| Crystal | Space group | Case | lab value | Theory | Remark | Result |
|---|---|---|---|---|---|---|
| CoPt<sub>2</sub>Ni<sub>2</sub>Si<sub>4</sub> | #156 | -1% uniaxial strain along [0001] | - | r2SCAN | - | density of states within about 0.2 eV of the Fermi level 0.455 states/eV per atom |
| Sc3InN4 | R-3m | - | - | PBE | - | elastic Debye temperature 694.0 K |
| HgBe3S3Se | P3m1 | - | - | PBEsol | doubtful | mean electronic relative permittivity 6.649; long-wavelength refractive index (mean over directions) 2.579 |
| Rb<sub>2</sub>ScAgCl<sub>6</sub> | #123 | +1% uniaxial strain along [110] | - | PBE | - | hole mass (harmonic mean over directions) 0.813 m_e |
| CaCrSi | P63/mmc | - | - | PBE | - | largest spin moment on one atom 3.490 μB |
| Sr<sub>2</sub>ZrTiO<sub>6</sub> | #87 | - | - | PET-MAD-S 1.6 (machine-learned potential) | - | volume 12.9 Å³/atom |
| Sn<sub>2</sub>GeSiO<sub>8</sub> | #35 | - | - | HSE06@PBE | - | theoretical band gap 2.94 eV |
| Hf<sub>2</sub>ZrTiSi<sub>4</sub> | #6 | +4.5% biaxial strain in the (001) plane, other dimensions held | - | r2SCAN | - | mean distance to the nearest neighbour 2.642 Å; shortest distance from Ti to its first shell of neighbours 2.692 Å; longest distance from Ti to its first shell of neighbours 2.895 Å |
| VSi<sub>2</sub> | #139 | on the lattice of WSi2 | - | LDA | - | density of states within about 0.2 eV of the Fermi level 0.431 states/eV per atom; mean Fermi velocity 4.853 10⁵ m/s |
| Ba<sub>2</sub>FeNbO<sub>6</sub> | #123 | at 7.5 GPa | - | PBEsol | - | magnetic moment 0.33 μB/atom |
| Al<sub>2</sub>Ga<sub>2</sub>P<sub>3</sub>As | #6 | at 1 GPa | - | GLLB-SC | - | hole mass (harmonic mean over directions) 0.353 m_e |
| W<sub>2</sub>Re<sub>2</sub>SeTe<sub>7</sub> | #156 | - | - | LAK | doubtful: it includes the strain energy of another functional's geometry | formation energy 0.11 eV/atom |
| tetragonal MgTiCo₆C₂ | #123 | - | - | PBEsol | - | volume 10.4 Å³/atom |
| Ta | Im-3m | - | bulk modulus = 196.3 GPa (bcc, polycrystal, 298 K) | PBE | - | bulk modulus 195 GPa |
| HfZrSO | #156 | - | - | SCAN | - | volume 14.5 Å³/atom |
| Cu | #139 | - | - | AM05 | doubtful: it includes the strain energy of another functional's geometry | energy relative to the P63/mmc structure 38.32 meV/atom |